First-principles data

- thallium cadmium manganese bromide TlCdMnBr$_{5}$ (C2/c, monoclinic): r2SCAN+U+rVV10 sizes of spin moments (with spin-orbit coupling, Mn) 4.42 μB
- thallium manganese indium iodide Tl$_{3}$MnIn$_{3}$I$_{8}$ (R$\bar{3}$m, rhombohedral): r2SCAN+U+rVV10 sizes of spin moments (with spin-orbit coupling, Mn) 4.66 μB
- cesium thallium barium bromide Cs$_{2}$TlBaBr$_{6}$ (P2$_{1}$/c, monoclinic): r2SCAN+rVV10 sizes of spin moments (with spin-orbit coupling, Tl) 0.25 μB
- Tl2PbNi2O6 (C2/m): r2SCAN+U sizes of spin moments (with spin-orbit coupling, Ni) 1.62 μB, net spin moment (with spin-orbit coupling) 2.72 μB per formula unit
- cadmium nickel plutonium oxide CdNiPuO$_{6}$ (C2/c, monoclinic): r2SCAN+U sizes of spin moments (with spin-orbit coupling, Ni) 1.00 μB, sizes of spin moments (with spin-orbit coupling, Pu) 1.02 μB
- gadolinium thorium arsenide GdThAs$_{2}$ (R$\bar{3}$m, rhombohedral): r2SCAN+rVV10 sizes of spin moments (with spin-orbit coupling, Gd) 7.02 μB
- rubidium lithium neptunium telluride RbLiNp$_{2}$Te$_{4}$ (Cmcm, orthorhombic): r2SCAN+rVV10 sizes of spin moments (with spin-orbit coupling, Np) 3.70 μB
- Cs3UI2Cl6 (No. 12): r2SCAN+U sizes of spin moments (with spin-orbit coupling, U) 1.05 μB, net spin moment (with spin-orbit coupling) 0.93 μB per formula unit
- rubidium silver hafnium fluoride RbAg$_{2}$HfF$_{8}$ (C2/m, monoclinic): DFT-r2SCAN sizes of spin moments (with spin-orbit coupling, Ag) 0.29 μB, net spin moment (with spin-orbit coupling) 0.98 μB per formula unit
- Bi3CoO6 (Cmc21): r2SCAN+U sizes of spin moments (with spin-orbit coupling, Co) 2.74 μB
- RaCoCm2S5 (I4/mcm): DFT-r2SCAN sizes of spin moments (with spin-orbit coupling, Co) 2.28 μB, sizes of spin moments (with spin-orbit coupling, Cm) 6.54 μB
- thallium chromium plutonium sulfide Tl$_{4}$CrPu$_{3}$S$_{8}$ (R$\bar{3}$m, rhombohedral): r2SCAN+rVV10 sizes of spin moments (with spin-orbit coupling, Cr) 3.08 μB, sizes of spin moments (with spin-orbit coupling, Pu) 4.46 μB, net spin moment (with spin-orbit coupling) 17.53 μB per formula unit